DFT results

A neutral Ga vacancy (site 1 of 6) in Ga6P3As2Sb (space group Pm) (24-atom cell) was studied in r2SCAN+D3(BJ) (remark: doubtful), where its M_tot per cell equals 0.926 μ_B. Within r²SCAN, a neutral rubidium interstitial in RbNaPtF6 (space group P312, no. 149) (27-site supercell) is found to have a M_tot per cell of 1 μ_B and a highest spin magnetic moment among all atomic sites of 0.222 μ_B. Within r²SCAN, Mn substituting for In in wurtzite InN (space group P63mc) (4.17% Mn) (remark: doubtful: the moment doesn't fit the electron count, so bands are partly filled on this k-mesh) is found to have a M_tot per cell of 3.75 μ_B and a highest spin magnetic moment among all atomic sites of 3.240 μ_B. A fluorine substitutional on oxygen in AlNbO4 (space group F-43m, no. 216) (1 in every 16 substituted) was studied in GGA-PBEsol, where its M_tot per cell equals 1 μ_B. Within r2SCAN+rVV10, a neutral copper interstitial defect in La2BiFeO6 (space group R3, no. 146) (30-site supercell) is found to have a M_tot per cell of 14 μ_B and a highest spin magnetic moment among all atomic sites of 4.035 μ_B. Within GGA-PBEsol, a vanadium substitutional on tellurium in TeO3 (space group P6322, no. 182) (1 in every 12 substituted) is found to have a M_tot per cell of 1 μ_B and a highest spin magnetic moment among all atomic sites of 0.123 μ_B. A carbon substitutional on oxygen (site 3 of 4) in hexagonal YInO3 (space group P63cm, no. 185) (1 in every 18 substituted) was studied in GGA-PBEsol, where its M_tot per cell equals 2 μ_B and its highest spin magnetic moment among all atomic sites equals 1.126 μ_B. A neutral B vacancy (next to 1 As and 3 P) in B4P3As (space group Amm2) (32-atom cell) was studied in optB86b-vdW+U (remark: doubtful), where its M_tot per cell equals 0.036 μ_B and its highest spin magnetic moment among all atomic sites equals 0.005 μ_B. A neutral hydrogen interstitial defect in MoRuIrO6 (space group P3m1, no. 156) (36-site supercell) was studied in HSE (remark: doubtful), where its M_tot per cell equals 7.404 μ_B and its highest spin magnetic moment among all atomic sites equals 1.792 μ_B. Within r²SCAN, a molybdenum substitutional on vanadium (site 2 of 3) in Ba2V3O9 (space group P21, no. 4) (1 in every 6 substituted) is found to have a M_tot per cell of 3 μ_B and a highest spin magnetic moment among all atomic sites of 1.222 μ_B. A tin substitutional on gallium (site 4 of 5) in In3Ga5Se8 (space group P3m1, no. 156) (1 in every 15 substituted) was studied in rVV10 (remark: doubtful), where its M_tot per cell equals 0.333 μ_B and its highest spin magnetic moment among all atomic sites equals 0.040 μ_B. Within r2SCAN+D3(BJ), a phosphorus substitutional on oxygen (6-fold site) in A-type Y2O3 (space group P-3m1, no. 164) (1 in every 18 substituted) is found to have a M_tot per cell of 1 μ_B.